{"formula": "amorphous InGaZnO₄", "case": "O atom (neighbours Zn at 1.97 Å (which has 2 O), Zn at 2.01 Å (4 O), In at 2.20 Å (6 O), In at 2.23 Å (6 O); 2.42 Å from the defect) at an O vacancy holding one H (charge -1; as H on metal; the missing O was bonded to 1 Ga and 2 Zn; nearest metals Ga at 1.7 Å, Zn at 1.9 Å, Zn at 2.1 Å, Ga at 3.2 Å and Ga at 3.6 Å)", "xc": "HSE06 ΔSCF on r²SCAN geometries", "remark": "not checked against measurements; a learned potential made the glass; it may ionize in a larger cell; metals trap two of the electrons, and in HSE06 such forms are almost never as stable as charge +1; without the cell's charged background, about 0.2 eV higher per unit of positive charge", "core-level O 1s binding-energy shift (relative to its element's mean in the defect-free film) [eV]": -0.33}